{"formula": "TlF", "sg": "P4/nmm", "xc": "r²SCAN+rVV10", "in-plane electron effective mass m*ab [m_0]": 0.31, "effective mass of electrons along the crystallographic c axis [m_0]": 0.51}
{"formula": "Cu₅Ni₆Ta", "sg": "P2/m", "xc": "r²SCAN", "imaginary dielectric function ε2 (interband only) at 0.5 eV": 85, "imaginary dielectric function ε2 (interband only) at 0.75 eV": 68, "imaginary dielectric function ε2 (interband only) at 1 eV": 50, "imaginary dielectric function ε2 (interband only) at 1.25 eV": 43, "imaginary dielectric function ε2 (interband only) at 1.5 eV": 38, "imaginary dielectric function ε2 (interband only) at 2 eV": 25}
{"formula": "IrLa₅Se₄", "sg": "I4/mmm", "xc": "r²SCAN+rVV10", "imaginary dielectric function ε2 (interband only) at 0.5 eV": 56, "imaginary dielectric function ε2 (interband only) at 0.75 eV": 27, "imaginary dielectric function ε2 (interband only) at 1 eV": 11, "imaginary dielectric function ε2 (interband only) at 1.25 eV": 6.4, "imaginary dielectric function ε2 (interband only) at 1.5 eV": 5.2, "imaginary dielectric function ε2 (interband only) at 2 eV": 4.5}
{"formula": "S₄Sc₃", "sg": "I4/mmm", "xc": "r²SCAN", "real permittivity ε′ at 633 nm": 5.0, "imaginary part of the dielectric constant at a wavelength of 633 nm": 0.91}